{"formula": "ordered Ga₀.₅Al₀.₅Sb", "sg": "P4̄m2, no. 115", "case": "Cd_Ga, alloy with an ordered atomic arrangement", "xc": "DD-RSH-CAM", "remark": "spin-orbit coupling matters here, and is left out; may be too deep; this method missed its lab check", "(1-/0) CTL above the VBM [eV]": 0.22, "(1-/0) CTL below the CBM [eV]": 0.94}